Computed values

GFN1-xTB (tight binding) predicts that zinc-blende Si0.5Ge0.5 (+1% biaxial strain in the (001) plane, other dimensions held) has a hole effective mass (harmonic mean over directions) of 0.201 m0, a strain energy of 2.421 meV per atom and a ⟨σ∥⟩ (tension positive) of 1.615 GPa.